Computed values

monoclinic Al3 As5 In3 P1 (space group Pm, #6), Si_As defect (site 3 of 5), 1 in 10 by r2SCAN (remark: doubtful: the moment doesn't fit the electron count, so bands are partly filled on this k-mesh) -> net spin moment of the cell 0.555 μB, largest spin moment on one atom 0.121 μB
K2MgGeS4 (space group C2), In substituting for Ge, 1 in 4 by vdW-DF2 -> net spin moment of the cell 0.912 μB, largest spin moment on one atom 0.135 μB
rhombohedral B2 Mn1 O6 Sr1 (space group R-3, #148), Va_Sr^{0} defect, 40-atom cell by PBEsol -> net spin moment of the cell 10 μB, largest spin moment on one atom 2.505 μB
normal spinel MgAl2O4, Ti_Al defect, 1 in 16 by r2SCAN -> net spin moment of the cell 1 μB, largest spin moment on one atom 0.763 μB
tetragonal Ag2 Be1 Ge1 S4 (space group I-4, #82), Bi_Ge defect, 1 in 4 by r2SCAN -> net spin moment of the cell 1 μB, largest spin moment on one atom 0.130 μB
tetragonal As1 Gd1 O1 Zn1 (space group P4/nmm, #129), Zn_As^{0} defect, 32-atom cell by r2SCAN (remark: doubtful) -> net spin moment of the cell 56.11 μB, largest spin moment on one atom 6.918 μB
monoclinic Ca1 Cr2 Se4 (space group P2/m, #10), S_Se defect (4-fold site), 1 in 16 by r²SCAN+rVV10 -> net spin moment of the cell 24 μB, largest spin moment on one atom 3.080 μB
GaS (space group R-3m), Al substituting for S, 1 in 26 by LDA -> net spin moment of the cell 1 μB, largest spin moment on one atom 0.253 μB
tetragonal Cs3 F7 Ge1 (space group P4/mbm, #127), Va_Cs^{0} defect (10-fold site), 44-atom cell by PBEsol -> net spin moment of the cell 1 μB, largest spin moment on one atom 0.275 μB
wolframite-type ScTaO4 (space group P2/c), Ce substituting for Sc, 1 in 4 by PBEsol -> net spin moment of the cell 1 μB, largest spin moment on one atom 0.799 μB
trigonal Fe5 Sn1 (space group P-3m1, #164), Sn_Fe^{0} defect (next to 8 Fe and 3 Sn), 36-atom cell by LDA (remark: doubtful) -> net spin moment of the cell 59.99 μB
Sr2ZnTe2F2 (space group P-4m2), O substituting for F (site 2 of 2), 1 in 8 by SCAN+rVV10 -> net spin moment of the cell 0.998 μB, largest spin moment on one atom 0.079 μB
tetragonal Ba2 O5 Sc2 (space group P4/mmm, #123), Sr_Sc defect, 1 in 8 by optB88-vdW+U -> net spin moment of the cell 0.998 μB, largest spin moment on one atom 0.150 μB
monoclinic Al2 B5 N7 (space group Cm, #8), Cd_Al defect, 1 in 6 by rVV10 -> net spin moment of the cell 1 μB, largest spin moment on one atom 0.197 μB
stannite MgCu2SnSe4, Va_Sn^{0} defect, 32-atom cell by PBEsol+D3 (remark: doubtful: the moment doesn't fit the electron count, so bands are partly filled on this k-mesh) -> net spin moment of the cell 0.745 μB, largest spin moment on one atom 0.054 μB
trigonal S5 Se1 Te2 Zn8 (space group P3m1, #156), Va_Zn^{0} defect (site 3 of 8), 48-atom cell by HSE06 (remark: doubtful) -> net spin moment of the cell 0.000 μB
rutile GeO2 (space group P42/mnm), Co substituting for Ge, 1 in 16 by r2SCAN -> net spin moment of the cell 3 μB, largest spin moment on one atom 2.234 μB
rhombohedral As1 Se3 Tl3 (space group R3m, #160), Va_As^{0} defect, 28-atom cell by r2SCAN (remark: doubtful) -> net spin moment of the cell 0.341 μB, largest spin moment on one atom 0.048 μB
chalcopyrite AgGaS2 (space group I-42d), Te substituting for Ga, 1 in 8 by BEEF-vdW -> net spin moment of the cell 0.999 μB, largest spin moment on one atom 0.268 μB
Na2TiF6 (space group P-31m), neutral Na vacancy, 27-atom cell by LDA+U -> net spin moment of the cell 1 μB, largest spin moment on one atom 0.162 μB
scheelite CaWO4, Ru_Ca defect, 25% Ru by r2SCAN -> net spin moment of the cell 4 μB, largest spin moment on one atom 3.212 μB
triclinic Cu1 O6 Y3 (space group P-1, #2), Er_Y defect (6-fold site), 1 in 9 by PBEsol -> net spin moment of the cell 3 μB, largest spin moment on one atom 2.876 μB
trigonal Al2 Ce1 Ge2 (space group P-3m1, #164), Va_Ce^{0} defect, 30-atom cell by BEEF-vdW (remark: doubtful) -> net spin moment of the cell 5.67 μB
trigonal Ba1 O6 Os1 Pb1 (space group P312, #149), Pb_i^{0} defect, 27-atom cell by PBEsol -> net spin moment of the cell 2 μB, largest spin moment on one atom 0.433 μB
double perovskite MgLa2TiO6, Pb_La defect, 1 in 8 by LDA -> net spin moment of the cell 0.973 μB, largest spin moment on one atom 0.175 μB
trigonal As1 Ga6 P3 Sb2 (space group P3m1, #156), Va_Sb^{0} defect (site 2 of 2), 36-atom cell by PBEsol (remark: doubtful: two programs disagree under PBEsol) -> net spin moment of the cell 0.344 μB
trigonal Ba3 Fe2 O9 Ru1 (space group P-3m1, #164), Os_Fe defect, 1 in 4 by HSE06 (remark: doubtful) -> net spin moment of the cell 18 μB, largest spin moment on one atom 4.210 μB
orthorhombic Cd5 Hg3 Te8 (space group Fmm2, #42), Ga_Hg defect (site 1 of 2), 1 in 6 by PBEsol (remark: doubtful) -> net spin moment of the cell 0.235 μB, largest spin moment on one atom 0.047 μB
Zr3GeO8 (space group I-42m), Cd substituting for Ge, 1 in 4 by PBEsol -> net spin moment of the cell 2 μB, largest spin moment on one atom 0.185 μB
orthorhombic Br4 Cs5 H1 (space group Fmmm, #69), S_Br defect (site 2 of 2), 1 in 12 by PBEsol (remark: doubtful) -> net spin moment of the cell 1 μB
rhombohedral Sb2 Se2 Te1 (space group R-3m, #166), vanadium atom occupying a Sb lattice site, 1 in 14 by PBEsol+SOC -> net spin moment of the cell 1.999 μB, largest spin moment on one atom 2.012 μB, largest orbital moment on one atom, in size 0.072 μB
Zn3Mo2O9 (space group P21/m), Ga substituting for Mo (site 2 of 2), 1 in 4 by SCAN -> net spin moment of the cell 3 μB, largest spin moment on one atom 0.714 μB